Calculated properties

According to DD-r2SCAN + one-dimensional multiphonon theory with HSE06 coupling, a Ti interstitial defect (Tiᵢ) in monoclinic HfO₂ (P2₁/c, monoclinic) (net spin 1 μB at charge +3 and 0 μB at charge +2) (remark: the spin is unsure; a lower electronic state was found; other routes probably dominate; depends on where the coupling is taken; such values missed their lab check badly, and real capture can be far faster) has an electron trapping cross-section at 300 K, direct multiphonon mechanism, trap charge +3 before capture of 4.3e-21 cm².